ZrB2 in P6/mmm, added Mo atom, having taken the site of one B, which it pushed off; r²SCAN; magnetic moment on the Mo atom 0 μB; defect relaxation volume 30.1 Å3; d_min(Mo-B) 1.98 Å; d_min(Mo-Zr) 2.51 Å
cubic Ir in Fm-3m, Mo solute atom at the (111) surface, unreconstructed stepped (332) surface, 12.5 Å wide terraces, close-packed B steps with triangular microfacets, one first-layer Ir at the terrace center replaced by Mo every 8.1 Å parallel to the step; GGA-PBEsol; magnetic moment on the Mo atom 0.0 μB